Relaxed structures from a DFT study of a Ga vacancy near the interface of pseudomorphic Al0.25Ga0.75N on GaN(0001)

They can include metastable forms and reference structures, such as a clean host or a free molecule. Learned potentials proposed many of the starting structures, and made any amorphous part.

A periodic cell (Al20Ga139N160, charge +1), relaxed in r2SCAN:
319
Lattice="12.7344 0 0 0 11.0283 0 0 0 25.7721" pbc="T T T"
N 3.289 1.912 0.641
N 6.397 1.829 0.712
N 9.605 1.83 0.685
N 1.597 4.583 0.72
N 4.798 4.619 0.709
N 7.974 4.588 0.715
N 11.172 4.558 0.731
N 0.009 7.323 0.658
N 3.188 7.337 0.694
N 9.566 7.342 0.707
N 6.38 7.359 0.659
N 4.737 10.101 0.694
N 7.979 10.101 0.713
N 11.206 10.099 0.718
N 0.212 1.748 1.008
Ga 3.087 9.205 1.244
Ga 4.746 0.928 1.303
Ga 7.973 0.914 1.335
Ga 3.204 3.663 1.313
Ga 6.368 3.672 1.335
Ga 1.602 6.428 1.325
Ga 4.794 6.449 1.326
Ga 7.957 6.435 1.331
Ga 11.154 6.43 1.337
Ga 0.114 9.178 1.257
Ga 6.354 9.187 1.322
Ga 9.571 9.172 1.344
Ga 11.106 0.865 1.406
Ga 0.035 3.731 1.431
Ga 9.557 3.67 1.353
N 1.227 0.999 1.603
N 1.358 1.058 2.973
N 3.142 9.243 3.217
N 12.731 9.226 3.229
N 4.737 0.933 3.268
N 7.931 0.935 3.289
N 11.083 0.939 3.324
N 3.152 3.712 3.279
N 6.345 3.693 3.291
N 9.532 3.696 3.305
N 12.697 3.765 3.349
N 1.579 6.464 3.279
N 4.759 6.466 3.283
N 7.942 6.453 3.287
N 11.126 6.474 3.289
N 6.348 9.208 3.277
N 9.539 9.211 3.291
Ga 3.2 1.901 3.863
Ga 6.34 1.857 3.92
Ga 12.612 1.945 3.941
Ga 4.763 4.628 3.921
Ga 7.933 4.617 3.931
Ga 3.166 7.389 3.9
Ga 6.354 7.373 3.928
Ga 9.528 7.376 3.931
Ga 12.725 7.38 3.914
Ga 1.566 10.124 3.856
Ga 4.754 10.126 3.893
Ga 7.939 10.126 3.925
Ga 11.127 10.117 3.928
Ga 9.493 1.867 3.956
Ga 1.583 4.644 3.952
Ga 11.093 4.657 3.959
N 3.135 1.852 5.809
N 4.753 10.127 5.848
N 1.569 10.165 5.804
N 6.338 1.857 5.871
N 9.522 1.862 5.896
N 12.707 1.869 5.865
N 1.573 4.628 5.891
N 4.752 4.617 5.872
N 7.936 4.615 5.883
N 11.115 4.627 5.9
N 3.163 7.389 5.855
N 6.349 7.372 5.877
N 9.531 7.374 5.881
N 12.719 7.386 5.865
N 7.939 10.129 5.876
N 11.126 10.129 5.873
Ga 4.744 0.934 6.492
Ga 7.928 0.936 6.526
Ga 11.114 0.937 6.523
Ga 1.561 0.95 6.509
Ga 3.162 3.697 6.507
Ga 6.344 3.696 6.52
Ga 9.524 3.702 6.537
Ga 12.712 3.713 6.529
Ga 1.577 6.469 6.519
Ga 4.753 6.459 6.512
Ga 7.939 6.453 6.525
Ga 11.125 6.468 6.529
Ga 3.162 9.224 6.495
Ga 6.345 9.21 6.513
Ga 9.529 9.21 6.523
Ga 12.72 9.221 6.505
N 4.751 0.937 8.446
N 3.161 9.213 8.449
N 1.574 0.938 8.453
N 7.939 0.934 8.473
N 11.128 0.936 8.469
N 3.168 3.686 8.456
N 6.35 3.692 8.472
N 9.534 3.694 8.482
N 12.719 3.693 8.475
N 7.944 6.45 8.475
N 1.579 6.453 8.466
N 4.756 6.451 8.463
N 11.131 6.455 8.476
N 6.348 9.208 8.464
N 9.537 9.208 8.474
N 12.726 9.213 8.454
Ga 3.167 1.853 9.108
Ga 6.346 1.851 9.109
Ga 9.533 1.853 9.116
Ga 12.718 1.854 9.115
Ga 1.581 4.613 9.11
Ga 4.758 4.612 9.108
Ga 7.942 4.612 9.12
Ga 11.126 4.615 9.12
Ga 3.17 7.372 9.108
Ga 6.351 7.369 9.11
Ga 9.536 7.368 9.119
Ga 12.724 7.373 9.112
Ga 1.577 10.13 9.111
Ga 4.758 10.128 9.102
Ga 7.941 10.124 9.115
Ga 11.132 10.125 9.112
N 3.174 1.847 11.056
N 6.355 1.843 11.062
N 9.542 1.846 11.064
N 12.727 1.844 11.065
N 1.587 4.606 11.062
N 4.763 4.606 11.062
N 7.951 4.605 11.071
N 11.133 4.607 11.071
N 3.175 7.362 11.061
N 6.358 7.362 11.06
N 9.543 7.359 11.07
N 12.727 7.364 11.061
N 1.581 10.122 11.062
N 4.767 10.121 11.057
N 7.948 10.119 11.067
N 11.139 10.119 11.065
Ga 1.585 0.929 11.712
Ga 4.764 0.928 11.709
Ga 7.951 0.928 11.71
Ga 11.133 0.928 11.712
Ga 3.175 3.683 11.709
Ga 6.357 3.684 11.699
Ga 9.543 3.683 11.713
Ga 12.728 3.686 11.7
Ga 1.584 6.444 11.709
Ga 4.768 6.443 11.708
Ga 7.949 6.443 11.712
Ga 11.138 6.444 11.713
Ga 3.176 9.2 11.698
Ga 6.357 9.197 11.708
Ga 9.543 9.199 11.701
Ga 12.728 9.198 11.713
N -0.001 3.677 13.646
N 6.365 3.677 13.645
N 3.182 9.192 13.644
N 9.55 9.192 13.647
N 1.621 0.938 13.669
N 4.742 0.938 13.667
N 7.989 0.939 13.67
N 11.111 0.938 13.67
N 3.181 3.641 13.668
N 9.55 3.641 13.671
N 1.559 6.452 13.668
N 4.804 6.452 13.667
N 7.927 6.453 13.671
N 11.173 6.453 13.671
N -0.001 9.156 13.67
N 6.365 9.157 13.667
Ga -0.001 1.839 14.291
Al 3.183 1.838 14.277
Ga 6.366 1.838 14.289
Al 9.551 1.838 14.278
Ga 1.591 4.595 14.29
Ga 4.774 4.595 14.288
Ga 7.958 4.595 14.289
Ga 11.143 4.595 14.291
Al 0 7.353 14.278
Ga 3.183 7.353 14.288
Al 6.366 7.353 14.275
Ga 9.551 7.354 14.291
Ga 1.591 10.11 14.291
Ga 4.774 10.11 14.289
Ga 7.959 10.11 14.289
Ga 11.142 10.11 14.292
N 3.189 1.831 16.172
N 9.559 1.831 16.174
N 0.006 1.867 16.248
N 6.373 1.866 16.247
N 1.565 4.57 16.248
N 4.811 4.57 16.246
N 7.935 4.57 16.247
N 11.18 4.57 16.25
N 0.005 7.346 16.174
N 6.373 7.346 16.169
N 3.188 7.381 16.245
N 9.558 7.382 16.249
N 1.628 10.085 16.248
N 4.749 10.085 16.246
N 7.997 10.085 16.247
N 11.118 10.086 16.25
Al 6.374 3.669 16.846
Ga 4.787 6.43 16.848
Ga 7.959 6.43 16.85
Al 3.189 9.183 16.846
Ga 6.374 9.177 16.849
Ga 1.604 0.916 16.854
Ga 4.775 0.916 16.852
Ga 7.973 0.916 16.853
Ga 11.145 0.916 16.857
Al 0.006 3.667 16.852
Ga 3.189 3.661 16.854
Ga 9.558 3.661 16.856
Ga 1.591 6.428 16.853
Ga 11.155 6.428 16.855
Ga 0.006 9.176 16.855
Al 9.559 9.184 16.85
N 0.012 3.656 18.748
N 6.38 3.663 18.739
N 3.194 9.176 18.74
N 9.567 9.178 18.746
N 1.637 0.923 18.814
N 4.754 0.925 18.813
N 8.009 0.927 18.814
N 11.127 0.925 18.82
N 3.193 3.622 18.815
N 9.566 3.623 18.818
N 1.569 6.435 18.814
N 4.82 6.439 18.807
N 7.94 6.439 18.809
N 11.188 6.434 18.817
N 0.011 9.138 18.816
N 6.38 9.14 18.809
Ga 0.019 1.827 19.428
Al 3.194 1.821 19.42
Ga 6.382 1.831 19.411
Al 9.57 1.823 19.423
Ga 1.595 4.573 19.42
Ga 4.793 4.577 19.409
Ga 7.967 4.578 19.412
Ga 11.165 4.573 19.424
Al 0.012 7.337 19.416
Ga 3.195 7.343 19.41
Al 6.38 7.339 19.407
Ga 9.564 7.344 19.413
Ga 1.61 10.092 19.415
Ga 4.782 10.091 19.411
Ga 7.978 10.093 19.413
Ga 11.152 10.095 19.424
N 3.194 1.81 21.316
N 9.583 1.816 21.321
N 0.016 7.333 21.31
N 6.385 7.334 21.298
N 0.034 1.844 21.401
N 6.39 1.857 21.372
N 1.567 4.548 21.385
N 11.204 4.545 21.393
N 4.825 4.554 21.368
N 7.947 4.557 21.374
N 3.198 7.367 21.371
N 9.571 7.371 21.377
N 1.643 10.066 21.378
N 4.757 10.068 21.372
N 8.012 10.073 21.375
N 11.133 10.078 21.395
Ga 1.627 0.88 22.008
Ga 4.791 0.903 21.971
Ga 7.988 0.905 21.977
Ga 11.17 0.908 22.002
Al 0.024 3.636 22.008
Ga 3.201 3.647 21.975
Ga 9.569 3.65 21.982
Al 6.385 3.657 21.973
Ga 1.602 6.41 21.969
Ga 4.801 6.414 21.965
Ga 7.969 6.418 21.97
Ga 11.166 6.411 21.974
Ga 0.025 9.162 21.981
Al 3.199 9.166 21.972
Ga 6.385 9.165 21.967
Al 9.57 9.172 21.977
N 4.771 0.917 23.921
N 8.032 0.924 23.939
N 0.03 3.599 23.933
N 3.199 3.612 23.924
N 9.572 3.615 23.944
N 6.387 3.657 23.868
N 1.571 6.418 23.928
N 4.834 6.429 23.921
N 7.942 6.435 23.93
N 11.195 6.413 23.937
N 6.39 9.135 23.927
N 3.204 9.154 23.872
N 9.577 9.172 23.876
N 1.672 0.854 24.005
N 11.171 0.928 23.994
N 0.024 9.117 23.951
Ga 6.39 1.824 24.53
Ga 1.615 4.563 24.537
Ga 4.796 4.57 24.529
Ga 7.971 4.576 24.531
Ga 11.169 4.555 24.544
Al 0.016 7.31 24.533
Ga 3.207 7.314 24.514
Al 6.384 7.337 24.532
Ga 9.569 7.332 24.524
Ga 4.792 10.092 24.514
Ga 7.982 10.092 24.528
Ga 11.163 10.082 24.532
Ga 0.097 1.764 24.606
Al 3.221 1.815 24.577
Al 9.586 1.823 24.552
Ga 1.631 10.022 24.627

A periodic cell (Al20Ga139N160, charge +2, net moment 1 μB), relaxed in r2SCAN:
319
Lattice="12.7344 0 0 0 11.0283 0 0 0 25.7721" pbc="T T T"
N 3.387 1.956 0.59
N 12.531 1.957 0.634
N 1.593 9.889 0.641
N 6.375 1.84 0.708
N 9.542 1.837 0.664
N 1.591 4.607 0.71
N 4.78 4.599 0.708
N 7.957 4.592 0.71
N 11.139 4.599 0.709
N 3.188 7.353 0.71
N 6.37 7.351 0.665
N 9.546 7.352 0.709
N 12.729 7.35 0.667
N 4.783 10.106 0.709
N 7.96 10.107 0.709
N 11.129 10.103 0.71
Ga 7.963 0.914 1.337
Ga 6.37 3.675 1.345
Ga 9.547 3.67 1.334
Ga 4.79 6.439 1.337
Ga 7.954 6.431 1.334
Ga 11.136 6.439 1.337
Ga 1.587 6.45 1.337
Ga 6.378 9.177 1.336
Ga 9.538 9.182 1.348
Ga 4.805 0.895 1.356
Ga 11.099 0.89 1.357
Ga 0.009 3.724 1.368
Ga 3.174 3.715 1.357
Ga 3.23 9.18 1.371
Ga 12.686 9.173 1.359
N 4.78 0.914 3.299
N 7.958 0.917 3.293
N 11.129 0.914 3.299
N 3.182 3.683 3.3
N 6.366 3.674 3.299
N 9.549 3.672 3.292
N 12.732 3.686 3.307
N 1.589 6.435 3.295
N 4.779 6.434 3.293
N 7.955 6.433 3.292
N 11.139 6.435 3.293
N 3.191 9.184 3.309
N 6.366 9.187 3.294
N 9.549 9.19 3.302
N 12.723 9.182 3.301
N 1.588 0.915 3.546
Ga 6.375 1.839 3.936
Ga 9.538 1.84 3.94
Ga 3.226 1.862 3.941
Ga 12.685 1.862 3.938
Ga 1.591 4.601 3.946
Ga 4.783 4.601 3.936
Ga 7.958 4.596 3.931
Ga 11.129 4.602 3.936
Ga 3.187 7.34 3.938
Ga 12.728 7.34 3.942
Ga 6.369 7.352 3.937
Ga 9.545 7.351 3.934
Ga 1.589 10.054 3.944
Ga 4.782 10.105 3.947
Ga 7.956 10.107 3.935
Ga 11.134 10.105 3.947
N 3.189 1.841 5.896
N 6.368 1.837 5.888
N 9.548 1.837 5.89
N 12.726 1.841 5.895
N 1.591 4.596 5.894
N 4.776 4.595 5.888
N 7.959 4.594 5.886
N 11.14 4.595 5.888
N 3.185 7.349 5.89
N 12.733 7.349 5.892
N 6.367 7.351 5.889
N 9.55 7.351 5.888
N 1.591 10.098 5.898
N 4.777 10.108 5.895
N 7.958 10.109 5.888
N 11.141 10.108 5.895
Ga 1.591 0.917 6.525
Ga 4.782 0.916 6.534
Ga 7.959 0.917 6.53
Ga 11.136 0.916 6.534
Ga 3.186 3.682 6.534
Ga 6.369 3.675 6.529
Ga 9.549 3.676 6.529
Ga 12.732 3.682 6.534
Ga 1.592 6.434 6.533
Ga 4.778 6.432 6.53
Ga 7.96 6.431 6.527
Ga 11.139 6.432 6.53
Ga 3.19 9.184 6.535
Ga 6.371 9.188 6.531
Ga 9.548 9.187 6.531
Ga 12.729 9.185 6.536
N 1.589 0.919 8.476
N 4.774 0.918 8.482
N 7.956 0.919 8.481
N 11.14 0.919 8.482
N 3.182 3.676 8.482
N 6.365 3.676 8.482
N 9.548 3.676 8.479
N 12.732 3.677 8.484
N 1.59 6.433 8.482
N 4.773 6.433 8.48
N 7.957 6.433 8.479
N 11.14 6.433 8.48
N 3.182 9.189 8.485
N 6.366 9.19 8.481
N 9.548 9.19 8.483
N 12.732 9.19 8.483
Ga 3.18 1.837 9.121
Ga 6.364 1.837 9.124
Ga 9.546 1.839 9.122
Ga 12.731 1.836 9.123
Ga 1.589 4.596 9.125
Ga 4.772 4.596 9.124
Ga 7.957 4.596 9.123
Ga 11.136 4.596 9.124
Ga 3.181 7.35 9.125
Ga 6.364 7.351 9.121
Ga 9.546 7.35 9.123
Ga 12.73 7.351 9.123
Ga 1.587 10.11 9.123
Ga 4.774 10.109 9.125
Ga 7.954 10.11 9.124
Ga 11.139 10.109 9.125
N -0.001 1.836 11.072
N 3.182 1.838 11.067
N 6.366 1.836 11.073
N 9.55 1.839 11.068
N 1.593 4.597 11.074
N 4.772 4.597 11.073
N 7.96 4.597 11.072
N 11.139 4.597 11.073
N 3.183 7.35 11.074
N 9.55 7.35 11.073
N -0.001 7.353 11.069
N 6.366 7.352 11.068
N 1.589 10.112 11.073
N 4.777 10.111 11.074
N 7.956 10.111 11.074
N 11.144 10.111 11.074
Ga 1.594 0.92 11.72
Ga 4.774 0.92 11.719
Ga 7.962 0.92 11.719
Ga 11.142 0.92 11.719
Ga 0.001 3.676 11.708
Ga 3.185 3.674 11.719
Ga 6.369 3.676 11.708
Ga 9.551 3.675 11.719
Ga 1.591 6.434 11.72
Ga 4.778 6.434 11.719
Ga 7.958 6.434 11.719
Ga 11.145 6.434 11.719
Ga 0.001 9.189 11.719
Ga 3.185 9.191 11.708
Ga 6.368 9.188 11.719
Ga 9.552 9.19 11.708
N 6.366 3.677 13.648
N 12.733 3.677 13.648
N 3.182 9.192 13.648
N 9.55 9.191 13.648
N 1.621 0.938 13.672
N 4.743 0.938 13.672
N 7.988 0.938 13.671
N 11.11 0.938 13.672
N 3.182 3.641 13.671
N 9.549 3.642 13.671
N 1.559 6.452 13.672
N 4.805 6.452 13.671
N 7.927 6.452 13.671
N 11.172 6.452 13.671
N 6.365 9.156 13.671
N 12.733 9.156 13.672
Al 3.182 1.839 14.281
Ga 6.365 1.839 14.293
Al 9.549 1.839 14.28
Ga 12.732 1.839 14.294
Ga 1.589 4.596 14.293
Ga 4.773 4.596 14.293
Ga 7.957 4.596 14.293
Ga 11.14 4.596 14.293
Ga 3.181 7.354 14.293
Al 6.365 7.353 14.28
Ga 9.548 7.353 14.293
Al 12.732 7.353 14.28
Ga 1.59 10.11 14.294
Ga 4.773 10.11 14.294
Ga 7.957 10.11 14.293
Ga 11.14 10.11 14.293
N 3.183 1.84 16.171
N 9.55 1.84 16.17
N -0.001 1.875 16.245
N 6.367 1.875 16.244
N 1.56 4.579 16.245
N 4.805 4.579 16.244
N 7.928 4.579 16.244
N 11.172 4.579 16.244
N -0.001 7.354 16.17
N 3.183 7.39 16.244
N 6.367 7.353 16.169
N 9.55 7.389 16.244
N 1.622 10.093 16.245
N 4.744 10.093 16.245
N 7.989 10.093 16.243
N 11.111 10.093 16.245
Ga 7.965 0.924 16.849
Al -0.001 3.678 16.846
Al 6.367 3.678 16.845
Ga 1.585 6.439 16.849
Ga 4.782 6.439 16.85
Al 3.183 9.191 16.846
Ga 6.368 9.184 16.849
Al 9.55 9.191 16.846
Ga 1.598 0.924 16.851
Ga 4.769 0.924 16.85
Ga 11.136 0.924 16.85
Ga 3.184 3.671 16.85
Ga 9.55 3.671 16.85
Ga 7.953 6.438 16.851
Ga 11.148 6.438 16.85
Ga 0 9.184 16.85
N 6.367 3.678 18.735
N 12.733 3.678 18.737
N 3.182 9.192 18.737
N 9.549 9.191 18.735
N 1.624 0.94 18.807
N 4.742 0.94 18.806
N 7.992 0.939 18.804
N 11.109 0.94 18.806
N 3.183 3.64 18.806
N 9.549 3.64 18.804
N 1.558 6.455 18.803
N 4.808 6.455 18.804
N 7.926 6.453 18.805
N 11.174 6.454 18.805
N -0.001 9.154 18.806
N 6.367 9.153 18.804
Al 3.184 1.84 19.405
Ga 6.369 1.847 19.405
Al 9.549 1.84 19.405
Ga 12.732 1.847 19.405
Ga 1.585 4.596 19.403
Ga 4.782 4.595 19.405
Ga 7.953 4.594 19.409
Ga 11.145 4.595 19.406
Al -0.001 7.353 19.405
Ga 3.183 7.359 19.406
Al 6.367 7.354 19.407
Ga 9.549 7.36 19.408
Ga 1.596 10.107 19.405
Ga 4.771 10.106 19.403
Ga 7.964 10.107 19.407
Ga 11.134 10.107 19.404
N 3.184 1.841 21.3
N 9.549 1.841 21.295
N -0.001 7.353 21.296
N 6.368 7.353 21.297
N -0.001 1.878 21.369
N 6.37 1.879 21.364
N 1.558 4.582 21.362
N 4.811 4.58 21.364
N 7.926 4.577 21.368
N 11.173 4.579 21.366
N 3.184 7.391 21.366
N 9.55 7.391 21.367
N 1.624 10.093 21.37
N 4.745 10.09 21.361
N 7.991 10.092 21.367
N 11.107 10.09 21.363
Ga 1.597 0.925 21.949
Ga 4.777 0.92 21.952
Ga 7.966 0.923 21.965
Ga 11.13 0.921 21.956
Al -0.001 3.684 21.958
Ga 3.185 3.68 21.952
Al 6.368 3.678 21.967
Ga 9.55 3.671 21.966
Ga 1.586 6.441 21.965
Ga 4.784 6.439 21.965
Ga 7.953 6.437 21.967
Ga 11.147 6.439 21.966
Al 3.188 9.19 21.959
Ga 6.369 9.183 21.965
Al 9.549 9.19 21.967
Ga 12.729 9.182 21.957
N 1.625 0.942 23.938
N 4.747 0.935 23.911
N 7.994 0.939 23.926
N 11.104 0.935 23.916
N 3.182 3.647 23.912
N 9.552 3.636 23.928
N 0.002 3.685 23.854
N 6.366 3.676 23.864
N 1.557 6.459 23.929
N 4.81 6.456 23.927
N 7.924 6.452 23.928
N 11.177 6.456 23.928
N 3.189 9.193 23.856
N 6.367 9.15 23.927
N 9.549 9.19 23.864
N 12.729 9.153 23.919
Al 3.193 1.844 24.476
Ga 6.369 1.842 24.518
Al 9.55 1.838 24.529
Ga 12.731 1.845 24.481
Ga 1.589 4.599 24.518
Ga 4.779 4.596 24.518
Ga 7.955 4.593 24.523
Ga 11.146 4.596 24.52
Ga 3.186 7.36 24.52
Al 6.369 7.352 24.532
Ga 9.549 7.356 24.522
Al 12.733 7.356 24.531
Ga 1.595 10.111 24.483
Ga 4.776 10.108 24.518
Ga 7.962 10.107 24.522
Ga 11.135 10.107 24.518

A periodic cell (Al20Ga139N160, net moment 3 μB), relaxed in r2SCAN:
319
Lattice="12.7344 0 0 0 11.0283 0 0 0 25.7721" pbc="T T T"
N 3.339 1.93 0.613
N 6.372 1.836 0.715
N 9.544 1.833 0.67
N 12.578 1.933 0.657
N 1.591 4.609 0.713
N 4.777 4.602 0.715
N 7.956 4.59 0.714
N 11.141 4.6 0.715
N 3.191 7.356 0.715
N 6.37 7.352 0.668
N 9.546 7.352 0.713
N 12.726 7.352 0.67
N 1.594 9.926 0.656
N 4.784 10.106 0.712
N 7.96 10.106 0.713
N 11.13 10.103 0.712
Ga 7.963 0.917 1.342
Ga 6.363 3.672 1.349
Ga 9.552 3.666 1.338
Ga 4.785 6.439 1.341
Ga 7.953 6.431 1.339
Ga 11.141 6.438 1.342
Ga 1.587 6.45 1.339
Ga 6.372 9.181 1.34
Ga 4.771 0.905 1.354
Ga 11.129 0.9 1.355
Ga 0.016 3.697 1.366
Ga 3.169 3.684 1.354
Ga 3.21 9.198 1.367
Ga 9.543 9.185 1.352
Ga 12.708 9.19 1.356
N 4.781 0.916 3.301
N 7.959 0.918 3.297
N 11.13 0.916 3.301
N 3.184 3.685 3.301
N 6.366 3.675 3.302
N 9.549 3.673 3.295
N 12.732 3.688 3.308
N 1.589 6.437 3.297
N 4.779 6.436 3.297
N 7.956 6.434 3.296
N 11.139 6.435 3.297
N 3.191 9.185 3.309
N 6.367 9.188 3.297
N 9.548 9.19 3.305
N 12.724 9.182 3.301
N 1.589 0.919 3.478
Ga 3.199 1.849 3.92
Ga 6.37 1.838 3.935
Ga 9.544 1.839 3.939
Ga 12.713 1.849 3.918
Ga 1.592 4.599 3.941
Ga 4.778 4.599 3.935
Ga 7.958 4.595 3.932
Ga 11.135 4.599 3.935
Ga 3.185 7.347 3.936
Ga 12.73 7.347 3.94
Ga 6.368 7.353 3.939
Ga 9.547 7.352 3.935
Ga 1.589 10.088 3.919
Ga 4.778 10.109 3.943
Ga 7.957 10.109 3.936
Ga 11.139 10.108 3.943
N 3.19 1.843 5.89
N 6.368 1.838 5.89
N 9.547 1.839 5.892
N 12.725 1.843 5.889
N 1.591 4.597 5.894
N 4.776 4.597 5.89
N 7.958 4.596 5.888
N 11.139 4.597 5.89
N 3.184 7.35 5.891
N 6.367 7.353 5.892
N 9.549 7.353 5.891
N 12.732 7.35 5.893
N 1.59 10.1 5.89
N 4.776 10.109 5.894
N 7.957 10.11 5.891
N 11.14 10.109 5.895
Ga 1.59 0.919 6.508
Ga 4.776 0.92 6.527
Ga 7.957 0.919 6.529
Ga 11.139 0.92 6.528
Ga 3.184 3.679 6.526
Ga 6.367 3.676 6.527
Ga 9.549 3.677 6.527
Ga 12.731 3.679 6.527
Ga 1.591 6.434 6.529
Ga 4.775 6.433 6.528
Ga 7.958 6.432 6.527
Ga 11.139 6.433 6.528
Ga 3.184 9.189 6.527
Ga 6.367 9.19 6.529
Ga 9.548 9.19 6.529
Ga 12.732 9.189 6.528
N 1.59 0.919 8.471
N 4.775 0.919 8.481
N 7.957 0.919 8.482
N 11.141 0.919 8.482
N 3.183 3.678 8.481
N 6.366 3.676 8.483
N 9.549 3.677 8.481
N 12.733 3.677 8.483
N 1.591 6.434 8.482
N 4.774 6.434 8.482
N 7.958 6.433 8.481
N 11.141 6.434 8.482
N 3.183 9.19 8.484
N 6.367 9.191 8.483
N 9.549 9.19 8.485
N 12.732 9.191 8.482
Ga 0.001 1.836 9.114
Ga 3.181 1.838 9.112
Ga 6.366 1.837 9.119
Ga 9.55 1.839 9.117
Ga 1.592 4.596 9.118
Ga 4.774 4.596 9.118
Ga 7.959 4.596 9.119
Ga 11.14 4.596 9.119
Ga -0.001 7.353 9.117
Ga 3.183 7.351 9.119
Ga 6.366 7.352 9.117
Ga 9.549 7.351 9.119
Ga 1.59 10.112 9.115
Ga 4.776 10.11 9.118
Ga 7.957 10.11 9.12
Ga 11.142 10.11 9.118
N -0.001 1.836 11.071
N 3.182 1.838 11.066
N 6.366 1.836 11.074
N 9.55 1.839 11.069
N 1.593 4.597 11.073
N 4.772 4.597 11.074
N 7.96 4.597 11.074
N 11.139 4.597 11.074
N 9.55 7.35 11.074
N -0.001 7.353 11.069
N 3.183 7.35 11.074
N 6.367 7.353 11.069
N 1.589 10.112 11.071
N 4.777 10.111 11.073
N 7.956 10.111 11.075
N 11.144 10.111 11.074
Ga 1.592 0.921 11.711
Ga 4.772 0.921 11.711
Ga 7.96 0.921 11.713
Ga 11.141 0.921 11.711
Ga -0.001 3.676 11.7
Ga 3.183 3.674 11.711
Ga 6.366 3.677 11.701
Ga 9.55 3.675 11.712
Ga 1.589 6.434 11.712
Ga 4.776 6.435 11.712
Ga 7.956 6.434 11.713
Ga 11.143 6.435 11.712
Ga -0.001 9.189 11.711
Ga 3.182 9.191 11.7
Ga 6.366 9.189 11.713
Ga 9.55 9.191 11.701
N -0.001 3.677 13.647
N 6.366 3.677 13.648
N 3.182 9.191 13.647
N 9.55 9.191 13.648
N 1.622 0.938 13.67
N 4.743 0.938 13.671
N 7.989 0.938 13.671
N 11.111 0.938 13.671
N 3.183 3.641 13.67
N 9.55 3.641 13.671
N 1.56 6.452 13.671
N 4.806 6.452 13.671
N 7.927 6.452 13.672
N 11.173 6.452 13.671
N -0.001 9.155 13.671
N 6.366 9.155 13.671
Ga -0.001 1.839 14.287
Al 3.183 1.839 14.274
Ga 6.366 1.839 14.287
Al 9.55 1.839 14.275
Ga 1.591 4.595 14.287
Ga 4.775 4.596 14.287
Ga 7.958 4.596 14.288
Ga 11.142 4.596 14.287
Al -0.001 7.353 14.274
Ga 3.183 7.353 14.287
Al 6.367 7.353 14.275
Ga 9.55 7.353 14.288
Ga 1.591 10.11 14.287
Ga 4.774 10.11 14.287
Ga 7.958 10.11 14.287
Ga 11.142 10.11 14.287
N 3.183 1.839 16.168
N 9.55 1.839 16.168
N -0.001 1.875 16.243
N 6.367 1.875 16.243
N 1.56 4.578 16.243
N 4.806 4.578 16.243
N 7.927 4.578 16.244
N 11.173 4.578 16.243
N -0.001 7.353 16.168
N 3.183 7.389 16.242
N 6.367 7.353 16.168
N 9.55 7.388 16.244
N 1.622 10.092 16.243
N 4.744 10.092 16.243
N 7.989 10.092 16.243
N 11.111 10.092 16.243
Ga 1.597 0.923 16.846
Ga 4.769 0.923 16.847
Ga 7.965 0.923 16.848
Ga 11.136 0.923 16.847
Al -0.001 3.677 16.843
Ga 3.183 3.67 16.847
Al 6.367 3.677 16.843
Ga 9.55 3.67 16.848
Ga 1.585 6.438 16.846
Ga 4.781 6.438 16.847
Ga 7.952 6.437 16.849
Ga 11.148 6.438 16.848
Ga -0.001 9.184 16.847
Al 3.183 9.191 16.843
Ga 6.367 9.184 16.847
Al 9.55 9.191 16.843
N 6.367 3.677 18.735
N 12.733 3.678 18.734
N 3.183 9.191 18.733
N 9.549 9.19 18.734
N 1.624 0.939 18.803
N 4.742 0.939 18.803
N 7.992 0.939 18.804
N 11.108 0.939 18.803
N 3.183 3.639 18.803
N 9.55 3.639 18.804
N 1.558 6.454 18.802
N 4.808 6.453 18.804
N 7.925 6.452 18.805
N 11.175 6.453 18.804
N -0.001 9.152 18.803
N 6.367 9.152 18.803
Ga -0.001 1.846 19.406
Al 3.184 1.839 19.405
Ga 6.368 1.846 19.408
Al 9.55 1.839 19.408
Ga 1.585 4.594 19.407
Ga 4.782 4.593 19.408
Ga 7.953 4.592 19.411
Ga 11.147 4.593 19.409
Al -0.001 7.353 19.407
Ga 3.183 7.359 19.408
Al 6.367 7.353 19.409
Ga 9.55 7.359 19.41
Ga 1.597 10.106 19.406
Ga 4.77 10.106 19.406
Ga 7.964 10.107 19.41
Ga 11.135 10.106 19.407
N 3.184 1.84 21.294
N 9.55 1.839 21.296
N -0.001 7.353 21.296
N 6.367 7.352 21.298
N -0.001 1.878 21.364
N 6.368 1.877 21.365
N 1.558 4.58 21.363
N 4.809 4.578 21.365
N 7.926 4.576 21.369
N 11.174 4.577 21.366
N 3.184 7.391 21.365
N 9.55 7.39 21.368
N 1.624 10.091 21.364
N 4.744 10.09 21.362
N 7.991 10.091 21.367
N 11.107 10.09 21.363
Ga 1.597 0.924 21.96
Ga 4.771 0.922 21.964
Ga 7.965 0.924 21.973
Ga 11.134 0.922 21.968
Al 0 3.679 21.968
Ga 3.182 3.673 21.965
Al 6.366 3.676 21.974
Ga 9.551 3.669 21.974
Ga 1.585 6.439 21.973
Ga 4.781 6.438 21.973
Ga 7.952 6.437 21.973
Ga 11.149 6.438 21.973
Al 3.185 9.191 21.967
Ga 6.367 9.183 21.972
Al 9.55 9.19 21.972
Ga 12.732 9.183 21.967
N 1.625 0.94 23.922
N 4.741 0.936 23.917
N 7.993 0.94 23.929
N 11.108 0.936 23.921
N 3.179 3.641 23.917
N 9.552 3.635 23.931
N 0.003 3.68 23.858
N 6.364 3.675 23.867
N 1.557 6.459 23.93
N 4.809 6.454 23.929
N 7.923 6.451 23.929
N 11.178 6.454 23.93
N 6.367 9.149 23.928
N 3.187 9.194 23.858
N 9.549 9.189 23.865
N 12.73 9.154 23.92
Ga 0.011 1.839 24.52
Al 3.178 1.837 24.521
Ga 6.363 1.84 24.533
Al 9.554 1.836 24.541
Ga 1.588 4.597 24.53
Ga 4.774 4.592 24.533
Ga 7.954 4.59 24.533
Ga 11.151 4.592 24.533
Al 0 7.359 24.541
Ga 3.184 7.364 24.533
Al 6.367 7.351 24.54
Ga 9.55 7.355 24.531
Ga 1.595 10.121 24.518
Ga 4.771 10.109 24.529
Ga 7.962 10.107 24.531
Ga 11.138 10.108 24.529
